Calculations on a 2-atom Mg cluster on bare wurtzite ZnO(10-10) with r²SCAN+rVV10 (remark: this method missed its lab check; reactions weren't searched for, so a lower one may exist) yield an energy of a surface-bond-breaking form relative to the ground-state intact form of -0.23 eV.